DFT results

AgAl3As2Te2 in Pm / DFT-HSE06 / computed band gap: 1.2 eV
KY18Cu5Si6S42 in R3 / r2SCANh / V/N: 20 Å^3/atom